Relaxed structures from a DFT study of P on N's site at the threading edge (a-type) dislocation in AlN (P63mc)

They can include metastable forms and reference structures, such as a clean host or a free molecule. Learned potentials proposed many of the starting structures, and made any amorphous part.

The defect in the dipole's cell (Al340N339P), relaxed in r2SCAN:
680
Lattice="26.4386 0 -0.0002 1.6211 26.9622 -0.0001 0 0 9.9566" pbc="T T T"
Al 22.2 15.89 0.106
Al 23.621 19.151 0.125
Al 20.852 19.257 0.089
N 8.984 9.064 1.822
N 25.051 16.432 1.848
N 19.352 16.477 1.847
N 18.91 0.216 1.898
N 22.185 0.184 1.897
N 25.48 0.263 1.898
N 2.366 0.418 1.898
N 15.61 0.356 1.899
N 12.29 0.547 1.9
N 5.693 0.586 1.899
N 8.991 0.652 1.901
N 20.564 2.832 1.894
N 23.808 2.841 1.894
N 0.642 2.935 1.896
N 17.314 2.909 1.896
N 3.957 3.099 1.898
N 14.023 3.069 1.899
N 7.319 3.302 1.902
N 10.672 3.286 1.902
N 19.001 5.517 1.892
N 22.188 5.478 1.89
N 25.383 5.521 1.892
N 2.17 5.647 1.898
N 15.794 5.638 1.897
N 5.463 5.867 1.906
N 12.519 5.852 1.905
N 8.985 6.247 1.932
N 20.657 8.175 1.882
N 23.728 8.172 1.882
N 17.61 8.279 1.883
N 26.784 8.273 1.883
N 3.339 8.472 1.88
N 14.625 8.472 1.88
N 11.754 8.748 1.858
N 6.209 8.76 1.857
N 19.209 10.936 1.874
N 22.194 10.857 1.873
N 25.184 10.923 1.875
N 1.685 11.133 1.877
N 16.275 11.148 1.877
N 4.589 11.384 1.873
N 13.372 11.385 1.873
N 7.486 11.629 1.859
N 10.48 11.627 1.859
N 20.718 13.57 1.855
N 23.675 13.556 1.856
N 17.819 13.823 1.874
N 26.58 13.794 1.874
N 3.053 14.04 1.878
N 14.905 14.054 1.877
N 5.984 14.248 1.873
N 8.982 14.319 1.87
N 11.977 14.251 1.872
N 22.2 16.156 1.919
N 1.511 16.703 1.881
N 16.444 16.73 1.879
N 4.461 16.892 1.879
N 13.495 16.905 1.878
N 7.466 16.991 1.878
N 10.492 16.995 1.878
N 20.91 19.178 1.941
N 18.069 19.392 1.869
N 26.317 19.351 1.87
N 2.844 19.524 1.885
N 5.893 19.636 1.885
N 15.1 19.552 1.883
N 8.977 19.68 1.884
N 12.056 19.651 1.884
N 20.382 21.886 1.892
N 23.921 21.851 1.89
N 27.31 22.048 1.901
N 17.024 22.103 1.899
N 4.149 22.21 1.894
N 7.372 22.306 1.892
N 10.572 22.322 1.892
N 13.776 22.254 1.894
N 22.16 24.487 1.902
N 25.491 24.547 1.903
N 18.83 24.608 1.902
N 2.393 24.714 1.898
N 15.506 24.801 1.898
N 5.701 24.872 1.897
N 12.227 24.933 1.897
N 8.972 24.957 1.897
N 23.513 19.141 1.955
Al 22.194 17.938 2.41
Al 22.187 20.713 2.394
Al 18.621 21.131 2.445
Al 25.71 21.077 2.448
Al 18.926 2.022 2.474
Al 22.186 1.989 2.474
Al 25.46 2.062 2.475
Al 2.329 2.212 2.476
Al 15.641 2.159 2.475
Al 5.666 2.391 2.476
Al 12.317 2.356 2.476
Al 8.993 2.469 2.476
Al 20.585 4.628 2.476
Al 23.793 4.637 2.477
Al 0.582 4.728 2.478
Al 17.372 4.706 2.477
Al 3.856 4.888 2.481
Al 14.119 4.864 2.48
Al 7.218 5.097 2.498
Al 10.777 5.081 2.501
Al 19.1 7.312 2.48
Al 22.191 7.271 2.479
Al 25.288 7.314 2.48
Al 1.916 7.438 2.483
Al 16.045 7.432 2.482
Al 4.907 7.633 2.485
Al 13.061 7.623 2.484
Al 7.724 7.939 2.493
Al 10.235 7.927 2.491
Al 20.68 9.962 2.479
Al 23.707 9.959 2.479
Al 17.68 10.073 2.479
Al 26.715 10.065 2.48
Al 3.222 10.271 2.478
Al 14.742 10.274 2.477
Al 6.119 10.536 2.475
Al 11.844 10.528 2.474
Al 8.983 10.764 2.473
Al 22.193 12.632 2.475
Al 19.204 12.718 2.477
Al 25.188 12.702 2.478
Al 1.67 12.93 2.476
Al 16.291 12.949 2.474
Al 4.581 13.173 2.477
Al 13.381 13.177 2.475
Al 7.499 13.38 2.478
Al 10.464 13.38 2.478
Al 20.67 15.328 2.478
Al 23.718 15.31 2.482
Al 17.823 15.622 2.468
Al 26.578 15.586 2.472
Al 3.043 15.834 2.478
Al 14.916 15.85 2.476
Al 5.988 16.023 2.479
Al 11.971 16.028 2.478
Al 8.98 16.09 2.478
Al 25.003 18.202 2.47
Al 19.404 18.259 2.454
Al 1.416 18.497 2.484
Al 16.535 18.528 2.48
Al 4.4 18.677 2.48
Al 13.551 18.691 2.478
Al 7.446 18.773 2.478
Al 10.509 18.777 2.477
Al 2.569 21.294 2.47
Al 15.348 21.328 2.469
Al 5.788 21.418 2.474
Al 12.152 21.435 2.473
Al 8.975 21.465 2.474
Al 23.836 23.649 2.466
Al 20.473 23.679 2.464
Al 27.203 23.833 2.473
Al 17.123 23.893 2.471
Al 4.083 23.995 2.474
Al 13.836 24.044 2.473
Al 7.354 24.095 2.474
Al 10.593 24.113 2.474
Al 22.163 26.306 2.471
Al 18.858 26.416 2.472
Al 25.466 26.355 2.473
Al 2.355 26.508 2.475
Al 15.536 26.602 2.473
Al 5.68 26.667 2.474
Al 12.242 26.736 2.474
Al 8.973 26.758 2.474
N 7.694 7.846 4.345
N 10.267 7.837 4.345
N 8.982 10.734 4.331
N 20.659 15.307 4.332
N 23.725 15.292 4.334
N 22.193 17.89 4.297
N 19.399 18.214 4.32
N 24.999 18.162 4.327
N 18.925 2.042 4.385
N 22.187 2.009 4.384
N 25.461 2.087 4.384
N 2.33 2.241 4.386
N 15.639 2.183 4.387
N 5.67 2.418 4.391
N 12.312 2.381 4.391
N 8.992 2.492 4.392
N 20.587 4.642 4.38
N 0.578 4.746 4.382
N 17.376 4.72 4.382
N 23.792 4.652 4.38
N 3.851 4.91 4.387
N 14.123 4.881 4.387
N 7.231 5.127 4.395
N 10.758 5.113 4.394
N 19.106 7.311 4.371
N 22.192 7.274 4.371
N 25.283 7.316 4.371
N 1.901 7.431 4.37
N 16.06 7.421 4.37
N 4.875 7.607 4.364
N 13.093 7.595 4.364
N 20.678 9.957 4.365
N 23.708 9.955 4.365
N 17.674 10.058 4.366
N 26.72 10.053 4.366
N 3.227 10.25 4.367
N 14.736 10.251 4.366
N 6.123 10.506 4.356
N 11.84 10.498 4.356
N 22.192 12.627 4.358
N 19.191 12.702 4.36
N 25.198 12.689 4.361
N 1.686 12.908 4.366
N 16.275 12.924 4.365
N 4.595 13.151 4.364
N 13.366 13.153 4.364
N 7.507 13.36 4.354
N 10.456 13.359 4.354
N 17.807 15.594 4.361
N 26.591 15.562 4.363
N 3.054 15.815 4.368
N 14.904 15.829 4.367
N 5.995 16.01 4.366
N 11.963 16.013 4.365
N 8.98 16.079 4.364
N 1.402 18.481 4.376
N 16.543 18.509 4.374
N 4.393 18.671 4.375
N 13.555 18.683 4.374
N 7.444 18.771 4.374
N 10.509 18.774 4.373
N 22.196 20.748 4.376
N 18.637 21.126 4.391
N 25.685 21.077 4.395
N 2.555 21.306 4.389
N 15.359 21.335 4.386
N 5.783 21.43 4.384
N 12.157 21.444 4.382
N 8.975 21.475 4.381
N 20.472 23.703 4.39
N 23.836 23.667 4.392
N 17.123 23.912 4.388
N 27.201 23.855 4.389
N 4.083 24.02 4.387
N 7.355 24.116 4.385
N 10.593 24.131 4.384
N 13.836 24.063 4.386
N 22.162 26.324 4.388
N 18.855 26.439 4.388
N 25.467 26.379 4.388
N 2.357 26.537 4.387
N 15.532 26.627 4.388
N 5.683 26.696 4.388
N 8.975 26.782 4.388
N 12.24 26.759 4.388
Al 20.928 19.106 4.826
Al 23.485 19.073 4.829
Al 5.449 5.875 4.94
Al 12.531 5.858 4.94
Al 8.982 6.304 4.862
Al 8.983 9.004 4.943
Al 22.196 16.138 4.85
Al 18.908 0.24 4.962
Al 22.185 0.209 4.962
Al 25.483 0.292 4.963
Al 2.368 0.449 4.963
Al 15.606 0.382 4.962
Al 5.695 0.611 4.962
Al 12.286 0.571 4.961
Al 8.991 0.672 4.961
Al 17.314 2.93 4.961
Al 20.564 2.852 4.962
Al 23.809 2.864 4.962
Al 0.642 2.961 4.962
Al 3.957 3.126 4.96
Al 14.022 3.092 4.959
Al 7.319 3.327 4.954
Al 10.67 3.312 4.953
Al 19.006 5.529 4.961
Al 22.188 5.491 4.962
Al 25.379 5.535 4.961
Al 15.804 5.647 4.957
Al 2.16 5.66 4.957
Al 20.658 8.176 4.965
Al 23.727 8.175 4.965
Al 17.613 8.273 4.965
Al 26.781 8.27 4.965
Al 3.333 8.457 4.965
Al 14.631 8.455 4.965
Al 6.214 8.724 4.957
Al 11.751 8.712 4.956
Al 19.201 10.927 4.966
Al 22.193 10.854 4.965
Al 25.19 10.916 4.967
Al 1.696 11.116 4.966
Al 16.264 11.127 4.965
Al 4.601 11.361 4.964
Al 13.36 11.361 4.963
Al 7.497 11.6 4.962
Al 10.468 11.597 4.962
Al 20.707 13.563 4.971
Al 23.682 13.55 4.972
Al 17.8 13.801 4.962
Al 26.597 13.774 4.965
Al 3.068 14.018 4.966
Al 14.889 14.03 4.964
Al 5.997 14.228 4.966
Al 11.964 14.231 4.966
Al 8.981 14.303 4.965
Al 25.061 16.409 4.978
Al 19.336 16.451 4.971
Al 1.517 16.678 4.968
Al 16.436 16.704 4.966
Al 4.466 16.876 4.971
Al 13.489 16.888 4.969
Al 7.468 16.982 4.969
Al 10.49 16.985 4.968
Al 18.114 19.348 4.983
Al 26.266 19.309 4.99
Al 2.823 19.513 4.976
Al 15.117 19.539 4.973
Al 5.886 19.634 4.971
Al 12.062 19.647 4.97
Al 8.976 19.68 4.97
Al 20.344 21.918 5.002
Al 23.935 21.871 5
Al 17.029 22.114 4.967
Al 27.303 22.063 4.971
Al 4.144 22.226 4.97
Al 7.371 22.319 4.968
Al 10.574 22.333 4.967
Al 13.781 22.265 4.967
Al 22.16 24.508 4.963
Al 18.824 24.633 4.964
Al 25.494 24.574 4.965
Al 2.394 24.742 4.966
Al 15.504 24.822 4.964
Al 5.703 24.896 4.966
Al 8.974 24.977 4.965
Al 12.226 24.952 4.964
N 22.197 16.146 6.685
N 20.886 19.201 6.675
N 23.518 19.176 6.676
N 11.754 8.748 6.836
N 6.209 8.76 6.835
N 8.984 9.064 6.8
N 22.194 10.86 6.849
N 7.486 11.629 6.837
N 10.48 11.627 6.837
N 20.719 13.583 6.843
N 23.673 13.57 6.843
N 8.981 14.319 6.848
N 18.91 0.218 6.876
N 22.185 0.186 6.875
N 25.48 0.264 6.876
N 2.366 0.418 6.876
N 15.61 0.356 6.876
N 12.289 0.547 6.878
N 5.692 0.586 6.878
N 8.991 0.652 6.879
N 20.564 2.833 6.872
N 23.808 2.842 6.872
N 0.642 2.936 6.874
N 17.314 2.909 6.874
N 3.957 3.099 6.876
N 14.022 3.069 6.877
N 7.319 3.302 6.88
N 10.672 3.286 6.88
N 19.001 5.518 6.87
N 22.188 5.479 6.868
N 25.383 5.522 6.87
N 2.17 5.648 6.875
N 15.794 5.639 6.875
N 5.463 5.867 6.884
N 12.519 5.852 6.884
N 8.985 6.247 6.91
N 20.657 8.176 6.86
N 23.728 8.174 6.86
N 17.611 8.28 6.86
N 26.783 8.275 6.86
N 3.338 8.473 6.859
N 14.626 8.472 6.859
N 19.21 10.94 6.85
N 25.182 10.928 6.851
N 1.684 11.136 6.857
N 16.275 11.15 6.857
N 4.589 11.384 6.851
N 13.372 11.385 6.851
N 17.818 13.829 6.854
N 26.579 13.801 6.854
N 3.053 14.04 6.855
N 14.905 14.053 6.854
N 5.984 14.247 6.851
N 11.977 14.251 6.85
N 19.363 16.497 6.863
N 25.035 16.456 6.864
N 1.506 16.699 6.856
N 16.448 16.726 6.855
N 4.458 16.891 6.858
N 13.497 16.904 6.857
N 7.465 16.991 6.857
N 10.493 16.995 6.856
N 26.296 19.347 6.868
N 18.085 19.386 6.863
N 2.835 19.522 6.861
N 15.106 19.55 6.86
N 5.89 19.635 6.862
N 8.976 19.68 6.862
N 12.058 19.65 6.862
N 20.376 21.892 6.885
N 23.924 21.858 6.896
N 27.308 22.047 6.879
N 17.024 22.102 6.875
N 4.147 22.208 6.874
N 7.371 22.305 6.871
N 10.572 22.321 6.87
N 13.777 22.252 6.872
N 22.16 24.492 6.877
N 18.829 24.61 6.877
N 25.492 24.551 6.879
N 2.392 24.715 6.876
N 15.506 24.801 6.876
N 5.701 24.871 6.875
N 12.227 24.933 6.875
N 8.972 24.957 6.875
Al 22.195 17.956 6.96
Al 22.161 20.666 7.326
Al 22.192 12.635 7.448
Al 19.205 12.724 7.45
Al 23.662 15.341 7.44
Al 20.724 15.358 7.439
Al 18.616 21.134 7.43
Al 25.704 21.082 7.426
Al 2.565 21.292 7.448
Al 15.349 21.326 7.447
Al 20.473 23.69 7.439
Al 23.835 23.66 7.44
Al 27.202 23.834 7.448
Al 17.122 23.893 7.447
Al 22.162 26.309 7.447
Al 18.856 26.418 7.449
Al 25.467 26.357 7.45
Al 18.925 2.023 7.452
Al 22.186 1.99 7.452
Al 25.46 2.063 7.453
Al 2.329 2.213 7.454
Al 15.641 2.16 7.453
Al 5.666 2.391 7.455
Al 12.317 2.356 7.454
Al 8.993 2.469 7.454
Al 20.585 4.629 7.454
Al 23.793 4.638 7.455
Al 0.582 4.729 7.456
Al 17.372 4.707 7.455
Al 3.855 4.889 7.459
Al 14.119 4.864 7.458
Al 7.218 5.097 7.476
Al 10.776 5.081 7.479
Al 19.1 7.313 7.457
Al 22.191 7.272 7.456
Al 25.288 7.316 7.458
Al 1.916 7.439 7.461
Al 16.046 7.433 7.46
Al 4.907 7.633 7.463
Al 13.061 7.623 7.463
Al 7.724 7.939 7.471
Al 10.236 7.927 7.469
Al 20.68 9.965 7.454
Al 23.707 9.961 7.455
Al 17.681 10.075 7.456
Al 26.713 10.068 7.457
Al 3.221 10.272 7.457
Al 14.742 10.275 7.456
Al 6.119 10.536 7.453
Al 11.844 10.528 7.452
Al 8.982 10.764 7.451
Al 25.185 12.709 7.451
Al 1.668 12.934 7.455
Al 16.292 12.952 7.454
Al 4.58 13.173 7.455
Al 13.381 13.177 7.454
Al 7.499 13.38 7.456
Al 10.464 13.38 7.456
Al 17.833 15.628 7.456
Al 26.565 15.595 7.458
Al 3.038 15.833 7.456
Al 14.92 15.849 7.455
Al 5.987 16.023 7.457
Al 11.972 16.027 7.457
Al 8.98 16.09 7.457
Al 19.473 18.305 7.456
Al 24.917 18.255 7.455
Al 1.402 18.492 7.455
Al 16.545 18.523 7.454
Al 4.395 18.677 7.456
Al 13.554 18.691 7.455
Al 7.445 18.773 7.455
Al 10.51 18.777 7.455
Al 5.787 21.417 7.452
Al 12.153 21.434 7.451
Al 8.975 21.464 7.452
Al 4.083 23.995 7.452
Al 13.836 24.044 7.451
Al 7.354 24.095 7.453
Al 10.593 24.113 7.453
Al 2.355 26.508 7.452
Al 15.536 26.602 7.451
Al 5.68 26.667 7.452
Al 12.242 26.736 7.452
Al 8.973 26.758 7.452
P 22.201 17.828 9.152
N 19.104 7.308 9.349
N 22.192 7.271 9.349
N 25.285 7.313 9.349
N 1.904 7.428 9.348
N 16.057 7.419 9.348
N 4.876 7.607 9.342
N 13.092 7.596 9.343
N 7.694 7.846 9.323
N 10.267 7.837 9.323
N 20.674 9.947 9.342
N 23.712 9.945 9.343
N 17.668 10.049 9.343
N 26.727 10.043 9.343
N 3.229 10.25 9.345
N 14.735 10.252 9.345
N 6.124 10.506 9.334
N 11.84 10.498 9.335
N 8.982 10.734 9.309
N 22.192 12.597 9.334
N 19.169 12.674 9.332
N 25.222 12.659 9.333
N 1.688 12.91 9.344
N 16.275 12.929 9.344
N 4.596 13.15 9.343
N 13.366 13.154 9.342
N 7.507 13.36 9.333
N 10.456 13.359 9.333
N 20.664 15.24 9.322
N 23.726 15.221 9.323
N 17.822 15.606 9.341
N 26.586 15.566 9.341
N 3.054 15.813 9.347
N 14.908 15.829 9.347
N 5.996 16.009 9.344
N 11.964 16.013 9.343
N 8.981 16.079 9.342
N 25.044 18.216 9.343
N 19.386 18.293 9.345
N 1.443 18.476 9.345
N 16.517 18.509 9.345
N 18.924 2.046 9.363
N 22.188 2.013 9.362
N 25.463 2.089 9.363
N 2.331 2.242 9.365
N 15.637 2.186 9.365
N 5.671 2.418 9.369
N 12.311 2.382 9.37
N 8.992 2.492 9.37
N 20.587 4.642 9.358
N 0.58 4.746 9.36
N 17.375 4.72 9.36
N 23.793 4.652 9.358
N 3.852 4.909 9.365
N 14.122 4.882 9.365
N 7.232 5.128 9.373
N 10.758 5.114 9.373
N 4.406 18.671 9.352
N 13.546 18.684 9.351
N 7.447 18.771 9.351
N 10.508 18.775 9.351
N 22.099 20.877 9.404
N 25.674 21.089 9.381
N 18.634 21.152 9.376
N 2.552 21.307 9.37
N 15.36 21.338 9.367
N 5.783 21.43 9.362
N 12.157 21.444 9.361
N 8.975 21.476 9.36
N 23.837 23.71 9.364
N 20.466 23.751 9.362
N 17.12 23.922 9.365
N 27.201 23.862 9.366
N 4.083 24.021 9.365
N 7.355 24.117 9.363
N 10.593 24.132 9.363
N 13.835 24.065 9.364
N 22.162 26.341 9.366
N 18.85 26.45 9.366
N 25.47 26.388 9.366
N 2.358 26.54 9.365
N 15.53 26.631 9.366
N 5.684 26.696 9.366
N 8.975 26.782 9.366
N 12.239 26.759 9.366
Al 8.982 6.304 9.84
Al 18.906 0.246 9.94
Al 22.187 0.215 9.94
Al 25.485 0.296 9.941
Al 2.369 0.45 9.942
Al 15.604 0.386 9.94
Al 5.695 0.611 9.94
Al 12.285 0.572 9.939
Al 8.991 0.673 9.939
Al 17.313 2.931 9.939
Al 20.564 2.853 9.94
Al 23.81 2.865 9.94
Al 0.643 2.962 9.94
Al 3.957 3.126 9.938
Al 14.021 3.093 9.937
Al 7.319 3.327 9.932
Al 10.67 3.313 9.932
Al 19.005 5.527 9.939
Al 22.188 5.489 9.94
Al 25.38 5.533 9.939
Al 15.803 5.647 9.935
Al 2.161 5.659 9.935
Al 5.449 5.875 9.918
Al 12.531 5.859 9.918
Al 20.657 8.169 9.943
Al 23.729 8.167 9.943
Al 17.61 8.268 9.943
Al 26.784 8.264 9.944
Al 3.333 8.457 9.943
Al 14.631 8.455 9.943
Al 6.214 8.724 9.935
Al 11.751 8.712 9.935
Al 8.983 9.004 9.921
Al 22.193 10.833 9.945
Al 19.192 10.909 9.944
Al 25.199 10.897 9.945
Al 1.697 11.115 9.942
Al 16.264 11.129 9.941
Al 4.602 11.361 9.942
Al 13.359 11.361 9.942
Al 7.498 11.6 9.94
Al 10.468 11.598 9.94
Al 20.686 13.501 9.937
Al 23.705 13.486 9.939
Al 17.804 13.807 9.937
Al 26.596 13.775 9.94
Al 3.07 14.017 9.944
Al 14.889 14.031 9.943
Al 5.998 14.228 9.945
Al 11.964 14.231 9.944
Al 8.982 14.303 9.943
Al 25.039 16.417 9.922
Al 19.373 16.475 9.917
Al 1.517 16.678 9.946
Al 16.442 16.707 9.944
Al 4.468 16.876 9.947
Al 13.49 16.888 9.946
Al 7.469 16.982 9.947
Al 10.491 16.985 9.946
Al 26.34 19.33 9.948
Al 18.059 19.379 9.946
Al 5.893 19.635 9.95
Al 12.058 19.648 9.949
Al 8.977 19.681 9.948
Al 17.028 22.129 9.95
Al 4.145 22.229 9.947
Al 7.372 22.32 9.946
Al 10.574 22.334 9.945
Al 13.78 22.267 9.945
Al 22.156 24.532 9.942
Al 18.82 24.646 9.943
Al 25.497 24.587 9.944
Al 2.396 24.746 9.944
Al 15.502 24.826 9.943
Al 5.704 24.897 9.944
Al 8.974 24.977 9.943
Al 12.226 24.953 9.942
Al 2.845 19.515 9.954
Al 15.102 19.542 9.951
Al 23.905 21.93 9.951
Al 20.385 21.971 9.952
Al 27.303 22.077 9.953
